{"compound": "non-crystalline SiCN hydrogenated to 21 at.% H (cell formula Si46N32C26H28)", "system": "reaction Si-H + HCl → Si-Cl + H2 of one molecule with one Si-H bond, at one 1.49 Å Si–H bond selected for a low transition-state energy, attacked Si coordinated by 1 H and 3 C, leaving H by 1 Si", "method": "r2SCAN+rVV10", "remark": "not checked against measurements; the glass is a bond-switching model; this glass's gap and easiest reactions may be those of defects", "pre-reaction complex (PRC) formation energy from the free gas molecule and the empty glass host [eV]": -0.25}
{"compound": "silicon-rich hydrogenated amorphous silicon nitride (SiN:H) with 13% H (modelled as Si52N56H16)", "system": "reaction Si-H + NH3 → Si-NH2 + H2 of one molecule with one Si-H bond, at one 1.48 Å bond picked as typical, with the attacked Si bonded to H at 1.48, N at 1.75, N at 1.76 and Si at 2.25 Å, and the leaving H to 1 Si", "method": "r2SCAN on r2SCAN+rVV10 geometries", "remark": "not checked against measurements; the glass is a bond-switching model", "pre-reaction complex (PRC) formation energy from the free gas molecule and the empty glass host [eV]": -0.11}